First-principles data

Calculations on the layered Ruddlesden-Popper perovskite Ca2HfO4 (film orientation: (001), biaxial strain: -2%, space group: Pbca) with r²SCAN+rVV10 (remark: not checked against measurements) yield a share of O in the valence band edge of 0.93, a share of Ca in the valence band edge of 0.05, a share of Hf in the conduction band edge of 0.65, a share of Ca in the conduction band edge of 0.28 and a share of O in the conduction band edge of 0.07. With r²SCAN+rVV10, we obtain for TiO2 with a rutile-type crystal structure (P1 structure, (101) film constrained to the MoO2 lattice) (remark: not checked against measurements) a share of O in the valence band edge of 0.94, a share of Ti in the valence band edge of 0.06, a share of Ti in the conduction band edge of 0.95 and a share of O in the conduction band edge of 0.05. Calculations on N-substituted anatase TiO2 with 2 of the O atoms replaced and 1 removed in every 16 formula units (Pm-symmetry configuration, lowest in energy of those found, stress σ = 0) with r²SCAN+rVV10 (remark: not checked against measurements) yield a share of O in the valence band edge of 0.51, a share of N in the valence band edge of 0.38, a share of Ti in the valence band edge of 0.11 and a share of Ti in the conduction band edge of 0.97. Calculations on TiO2:Nd (rutile, 2 Nd_Ti + 1 V_O in 8 f.u.) (lowest-energy config. found, stress σ = 0, s.g. P1) with r²SCAN+rVV10 (remark: not checked against measurements; the rutile cell is partly reconstructed; 4f levels left out) yield a share of O in the valence band edge of 0.97, a share of Ti in the conduction band edge of 0.89 and a share of O in the conduction band edge of 0.10. Calculations on Sn-substituted rutile TiO2 (1 Sn_Ti per 8-f.u. cell) (epitaxial (110) film fully strained on MoO2, monoclinic Cm phase) with r²SCAN+rVV10 (remark: not checked against measurements) yield a share of O in the valence band edge of 0.95, a share of Ti in the conduction band edge of 0.91 and a share of O in the conduction band edge of 0.07. With r²SCAN+rVV10, we obtain for the 8-formula-unit SrTiO3 perovskite supercell with 2 Ca substituted for Sr (one quasi-random cell, stress-free, space group Pmm2) (remark: not checked against measurements) a share of O in the valence band edge of 0.97 and a share of Ti in the conduction band edge of 0.94. Calculations on the Ruddlesden-Popper phase Sr2TiO4 with 2 Zr substituted for Ti in a cell of 4 formula units (space group P21/c, lowest-energy configuration sampled, fully relaxed at zero pressure) with r²SCAN+rVV10 (remark: not checked against measurements) yield a share of O in the valence band edge of 0.96, a share of Ti in the conduction band edge of 0.72, a share of Zr in the conduction band edge of 0.20 and a share of Sr in the conduction band edge of 0.05. With r²SCAN+rVV10, we obtain for TiO2 anatase ((100)-oriented film under +0.5% biaxial strain, space group Imma) (remark: not checked against measurements) a share of O in the valence band edge of 0.97 and a share of Ti in the conduction band edge of 0.98. With r²SCAN+rVV10, we obtain for Ruddlesden-Popper Ba3Ti2O7 ((001) film at -2% biaxial strain, space group I4/mmm) (remark: not checked against measurements) a share of O in the valence band edge of 0.97 and a share of Ti in the conduction band edge of 0.96. With r²SCAN+rVV10, we obtain for perovskite SrTiO3 with 1 Sr vacancy and 1 O vacancy in 8 formula units (lowest arrangement found, stress-free, space group Cm) (remark: not checked against measurements) a share of O in the valence band edge of 0.99 and a share of Ti in the conduction band edge of 0.94. With r²SCAN+rVV10, we obtain for the layered Ruddlesden-Popper perovskite Sr3Hf2O7 ((001) film at +2% biaxial strain, space group Cmc21) (remark: not checked against measurements) a share of O in the valence band edge of 0.95, a share of Hf in the conduction band edge of 0.82, a share of Sr in the conduction band edge of 0.13 and a share of O in the conduction band edge of 0.05. Calculations on the anatase polymorph of TiO2 with 2 O-site vacancies and substitution of 4 Ti by Al per 12 formula units (space group C2/c, lowest-energy configuration sampled, fully relaxed at zero pressure) with r²SCAN+rVV10 (remark: not checked against measurements) yield a share of O in the valence band edge of 0.95, a share of Ti in the valence band edge of 0.05, a share of Ti in the conduction band edge of 0.90 and a share of O in the conduction band edge of 0.09. Calculations on rutile TiO2:Sc (3 Sc_Ti + 1 Sc_i per 16 f.u.) (lowest-energy config. found, stress σ = 0, s.g. P1) with r²SCAN+rVV10 (remark: not checked against measurements; the rutile cell can't hold a distortion that may lower it) yield a share of O in the valence band edge of 0.98, a share of Ti in the conduction band edge of 0.86, a share of O in the conduction band edge of 0.09 and a share of Sc in the conduction band edge of 0.05. Calculations on the 8-formula-unit CaTiO3 perovskite supercell with 5 Zr substituted for Ti (single SQS, zero stress, space group P1) with r²SCAN+rVV10 (remark: not checked against measurements) yield a share of O in the valence band edge of 0.96, a share of Ti in the conduction band edge of 0.83, a share of O in the conduction band edge of 0.08 and a share of Zr in the conduction band edge of 0.07. Calculations on Sn-alloyed anatase TiO2 with 1 Sn on the Ti sublattice per 8 formula units (P-42m phase, (101) film, biaxial strain of 0%) with r²SCAN+rVV10 (remark: not checked against measurements) yield a share of O in the valence band edge of 0.97 and a share of Ti in the conduction band edge of 0.98. With r²SCAN+rVV10, we obtain for the 8-formula-unit perovskite SrTiO3 cell containing 1 Zn and 2 Ta in place of Ti atoms (lowest-energy config. found, stress σ = 0, s.g. P1) (remark: not checked against measurements; its symmetry isn't settled) a share of O in the valence band edge of 0.71, a share of Zn in the valence band edge of 0.24, a share of Ti in the valence band edge of 0.05, a share of Ti in the conduction band edge of 0.68 and a share of Ta in the conduction band edge of 0.29. Calculations on perovskite-structured KTaO3 ((001) film at +3% biaxial strain, space group Amm2) with r²SCAN+rVV10 (remark: not checked against measurements) yield a share of O in the valence band edge of 1, a share of Ta in the conduction band edge of 0.89 and a share of O in the conduction band edge of 0.09. With r²SCAN+rVV10, we obtain for an anatase TiO2/ZrO2 (100) superlattice (1/1 cation-plane stacking, zero stress, P21/m symmetry) (remark: not checked against measurements) a share of O in the valence band edge of 0.96, a share of Ti in the conduction band edge of 0.91 and a share of O in the conduction band edge of 0.08. Calculations on perovskite SrTiO3 with 1 Hf for Ti in 4 formula units ((001) film clamped to the lattice of SrRuO3, space group P4) with r²SCAN+rVV10 (remark: not checked against measurements; functionals give different space groups; for one orientation of the dopants) yield a share of O in the valence band edge of 0.97 and a share of Ti in the conduction band edge of 0.96. With r²SCAN+rVV10, we obtain for Sn-alloyed anatase TiO2 with 7 Sn on the Ti sublattice per 8 formula units (SG P-42m, 1 SQS cell, unstressed) (remark: not checked against measurements) a share of O in the valence band edge of 0.97, a share of Sn in the conduction band edge of 0.51 and a share of O in the conduction band edge of 0.47. Calculations on a (110) superlattice of rutile TiO2 and GeO2 (2 and 2 cation planes in turn, stress-free, space group Pmma) with r²SCAN+rVV10 (remark: not checked against measurements) yield a share of O in the valence band edge of 0.99, a share of Ti in the conduction band edge of 0.81, a share of Ge in the conduction band edge of 0.11 and a share of O in the conduction band edge of 0.09. Calculations on Sn-alloyed anatase TiO2 with 3 Sn on the Ti sublattice per 8 formula units (single SQS, zero stress, space group P2) with r²SCAN+rVV10 (remark: not checked against measurements) yield a share of O in the valence band edge of 0.96 and a share of Ti in the conduction band edge of 0.98. Calculations on perovskite-structured KNbO3 ((001) film at +1% biaxial strain, space group Amm2) with r²SCAN+rVV10 (remark: not checked against measurements) yield a share of O in the valence band edge of 1, a share of Nb in the conduction band edge of 0.87 and a share of O in the conduction band edge of 0.11. Calculations on the Ruddlesden-Popper phase Sr3Ti2O7 with 2 Pb substituted for Sr in a cell of 2 formula units (space group P-1, lowest-energy configuration sampled, fully relaxed at zero pressure) with r²SCAN+rVV10 (remark: not checked against measurements) yield a share of O in the valence band edge of 0.68, a share of Pb in the valence band edge of 0.28, a share of Ti in the conduction band edge of 0.90 and a share of O in the conduction band edge of 0.08. Calculations on perovskite-phase SrTiO3 with La occupying 1 of the Sr sites and Al occupying 1 of the Ti sites in 4 formula units (epitaxial (110) film at a biaxial strain of +2%, most stable of the arrangements tested, P1 structure) with r²SCAN+rVV10 (remark: not checked against measurements; for one orientation of the dopants) yield a share of O in the valence band edge of 0.97 and a share of Ti in the conduction band edge of 0.94. Calculations on perovskite-structured CaTiO3 (P21/c phase, (111) film, biaxial strain of -2%) with r²SCAN+rVV10 (remark: not checked against measurements) yield a share of O in the valence band edge of 0.96 and a share of Ti in the conduction band edge of 0.94. Calculations on MgO:Be (rock salt, 6 Be_Mg in 16 f.u.) (single SQS, zero stress, space group P1) with r²SCAN+rVV10 (remark: not checked against measurements; the rock-salt cell is probably only metastable; the rock-salt cell is far from its ideal form) yield a share of O in the valence band edge of 0.96, a share of O in the conduction band edge of 0.54, a share of Mg in the conduction band edge of 0.30 and a share of Be in the conduction band edge of 0.16. With r²SCAN+rVV10, we obtain for the layered Ruddlesden-Popper perovskite Sr5Ti4O13 ((001) film clamped to the lattice of SrRuO3, space group Ccc2) (remark: not checked against measurements; its symmetry isn't settled) a share of O in the valence band edge of 0.99 and a share of Ti in the conduction band edge of 0.95. With r²SCAN+rVV10, we obtain for TiO2:Al (rutile, 2 Al_Ti + 1 V_O in 8 f.u.) (lowest-energy arrangement considered, +2% biaxial epitaxial strain, (110) film, space group Cm, No. 8) (remark: not checked against measurements) a share of O in the valence band edge of 0.98, a share of Ti in the conduction band edge of 0.91 and a share of O in the conduction band edge of 0.08. With r²SCAN+rVV10, we obtain for perovskite-structured CaHfO3 (P21/m phase, (001) film, biaxial strain of -1%) (remark: not checked against measurements) a share of O in the valence band edge of 0.94, a share of Hf in the valence band edge of 0.05, a share of Hf in the conduction band edge of 0.84, a share of Ca in the conduction band edge of 0.08 and a share of O in the conduction band edge of 0.08. With r²SCAN+rVV10, we obtain for an anatase TiO2 supercell of 8 formula units with 1 Sc and 1 Sb substituting for Ti (minimum-energy configuration among those examined, no residual stress, sp. gr. Cm) (remark: not checked against measurements) a share of O in the valence band edge of 0.98 and a share of Ti in the conduction band edge of 0.98. Calculations on Ruddlesden-Popper Sr2TiO4 with 2 Al for Ti and 1 O vacancy in 4 formula units (lowest arrangement found, stress-free, space group Cmmm) with r²SCAN+rVV10 (remark: not checked against measurements) yield a share of O in the valence band edge of 0.95, a share of Sr in the valence band edge of 0.05 and a share of Ti in the conduction band edge of 0.95.